When an O atom (bonded to 2 H, and to Hf of the surface; donating 2 H bonds to O) of intact adsorbed H2O on hydroxylated monoclinic HfO2(001), with 7.6 bridging OH per nm² (coverage 0.95 per nm²) is calculated with r2SCAN+rVV10, the shortest bond length O-H is 0.97 Å, the longest bond length O-H is 0.98 Å, the bond length O-Hf (to the surface) is 2.34 Å, the shortest hydrogen-bond length from H to its acceptor (donated to O) is 2.16 Å and the height above the adsorbate-free surface's top heavy atom is 0.9 Å.